Calculated properties

formula	symmetry	system	method	result
YSb3Se6	P2_1/m	-	r2SCAN+rVV10 with the gap of HSE06, with independent particles	largest principal static electronic refractive index n(0) 4.13; single-oscillator energy E0 2.7 eV
chalcopyrite BeGeAs2	-	temperature: 300	HSE06 hybrid DFT	κL,c (300 K, BTE, HSE06) 49.99 W/m·K